First-principles data

Calculations on Zn_Al in AlAs (-1 charge state, excluding phonon scattering by free carriers) with HSE06 (partly with r2SCAN force constants) + T-matrix and Boltzmann transport (remark: the same calculation in r2SCAN missed its lab check on dopants that give free carriers; the defect's scattering is probably a little low) yield a κL at room temperature with 1 × 10¹⁷ defects/cm³ of 99.9 W/m-K, a κL at room temperature with 1 × 10¹⁸ defects/cm³ of 98.1 W/m-K, a 300 K lattice thermal conductivity at a defect density of 1E19 cm-3 of 85.2 W/m-K, a κ_latt(300 K) at a defect concentration of 1×10²⁰ cm⁻³ of 49.0 W/m-K and a phononic thermal conductivity at room temperature with 1 × 10²¹ defects per cubic centimetre of 20.3 W/m-K.
With HSE06 (partly with r2SCAN force constants) + T-matrix and Boltzmann transport, we obtain for Sc_Al in alpha-Al₂O₃ (neutral defects, 1 × 10²⁰ cm⁻³, 300 K, RTA) (remark: the same calculation in r2SCAN missed its lab check) an upper cutoff frequency for 50% of the cumulative phonon thermal conductivity of 4.5 THz and a phonon mean free path at 50% cumulative thermal conductivity of 56 nm.
With LDA + Landauer transport, we obtain for Mn solute at the Σ9 (221)[11̄0] STGB in fcc Cu (replacing Cu, 5.21 solute atoms per nm²) (remark: the same calculation in r2SCAN missed its lab check on pure metals' clean boundaries; what a magnetic solute adds depends strongly on the functional; may not be converged) a solute contribution to the specific grain boundary resistance of 0.155 fΩ m², an area-specific resistance of 0.398 fΩ m², a mean probability of electron backscattering at the interface of 31.2 % and a Landauer G/A of 0.7849 ×10¹⁵ S/m².
With a collision-limit estimate on PBE0-D3(BJ), we obtain for the gas-phase reaction SbPhCl2 → SbCl2 + Ph (remark: not checked against measurements) a log10 of an upper bound on the high-pressure rate constant in s⁻¹ at 200 °C of -11.4, a log10 of an upper bound on the high-pressure rate constant in s⁻¹ at 300 °C of -6.1 and a log10 of an upper bound on the high-pressure rate constant in s⁻¹ at 400 °C of -2.3.
With harmonic transition-state theory on RPBE//rev-vdW-DF2, we obtain for the reaction Mo(CH2CHCH2)Cp(CO)2* + O* → Mo(cyclo[CCHCHCHCH])(CH2CHCH2)(CO)2* + OH* on Mo(110) a log10 k_fwd (s⁻¹ per site, unit coverages) at 200 °C of -6.8, a log10 k_fwd (s⁻¹ per site, unit coverages) at 300 °C of -3.5, a log10 k_fwd (s⁻¹ per site, unit coverages) at 400 °C of -1.1 and a 300 °C reverse rate constant per site at unit coverages, log10(k/s⁻¹) of -0.2.
Calculations on cleavage of the AsO₂–I bond in gas-phase AsO₂I with r2SCAN-D4//ωB97X-D3(BJ) (remark: not checked against measurements) yield a ΔE_diss(0 K) of 1.54 eV.
Calculations on a Zn atom (bonded to 4 O at 1.98 to 2.08 Å) in amorphous InGaZnO_x (In/Ga/Zn molar ratio 2/1/3) (no defects, quench #1) with r²SCAN (remark: such values missed their lab check; a learned potential made the glass) yield a ⁶⁷Zn quadrupolar coupling constant C_Q of 17.0 MHz and an asymmetry ηQ of the quadrupole coupling tensor of 0.43.
With rev-vdW-DF2, we obtain for vanadium on Se's site in free-standing monolayer 2H-WSe2 an equilibrium charge state at midgap of 0.00 e.